First-principles data

Q: What does DFT (PBEsol) give for 2H-SiC (+4.5% (101̄0) biaxial strain, out-of-plane dimension fixed)?
A: The energy relative to the unstrained cell is 68.34 meV/atom and the mean in-plane stress, positive in tension is 21.69 GPa.

Task: estimate the PET-MAD-S 1.6 (machine-learned potential) result for cubic Mg₂Si (+0.8% uniaxial deformation along [111]).
Answer: energy relative to the unstrained cell 0.501 meV/atom and uniaxial stress, positive in tension 0.915 GPa